Calculated properties

crystal  symmetry  system  functional  surface energy γ [J m-2]
calcium gold nitride (Ca₂AuN)  No. 63  (011) face  DFT-r2SCAN  0.8